Computed values

LDA gives MoCo3 (P-6m2) a mean density of states in a window of roughly ±0.2 eV centred on E_F of 1.261 states/eV per atom, a mean magnitude of the group velocity on the Fermi surface of 2.722 10⁵ m/s, a spin polarization near E_F of -8.59 % and a maximum local spin moment of 1.489 μB.

LDA predicts that orthorhombic Co₅Ni (Cmmm) (under uniaxial strain of +0.8% in the [100] direction) has a mean density of states in a window of roughly ±0.2 eV centred on E_F of 1.183 states/eV per atom, a spin polarization near E_F of -71.82 % and a maximum local spin moment of 1.612 μB.

PBEsol gives rhombohedral Mg₃VNi₄ (R-3m) (under uniaxial strain of -1.6% in the [11-20] direction) a mean density of states in a window of roughly ±0.2 eV centred on E_F of 0.806 states/eV per atom, a ΔE vs. the undeformed cell of 1.455 meV per atom and a uniaxial stress (tension positive) of -2.097 GPa.

r2SCAN predicts that hexagonal HfIrSi (P-62m) (using the TiIrSi cell parameters) has a mean density of states in a window of roughly ±0.2 eV centred on E_F of 0.393 states/eV per atom.

r2SCAN gives rhombohedral Lu₂SiSe (R-3m) (using the Sc₂SiSe cell parameters) a mean density of states in a window of roughly ±0.2 eV centred on E_F of 0.209 states/eV per atom and a mean magnitude of the group velocity on the Fermi surface of 5.776 10⁵ m/s.

PBEsol+SOC gives tetragonal MnAl (P4/mmm) (under uniaxial strain of -0.75% in the [001] direction) a mean density of states in a window of roughly ±0.2 eV centred on E_F of 0.544 states/eV per atom, a maximum local spin moment of 2.257 μB and a maximum absolute site-resolved orbital moment m_orb of 0.030 μB. In experiments on unstrained MnAl (τ, P4/mmm), the ordered moment is 1.94 μB (for Mn).

PBEsol gives URhGa5 (P4/mmm) (+2.4% uniaxial strain along [100]) a mean density of states in a window of roughly ±0.2 eV centred on E_F of 0.637 states/eV per atom, a ΔE vs. the undeformed cell of 6.101 meV per atom and a uniaxial stress (tension positive) of 4.599 GPa.

mBEEF gives orthorhombic Ti₂Ga (Cmcm) ([001], [100] shear strain component = +1.5%) (remark: doubtful: the average over energy may be far from the value at the Fermi level itself, and can even change the other way) a mean density of states in a window of roughly ±0.2 eV centred on E_F of 0.895 states/eV per atom.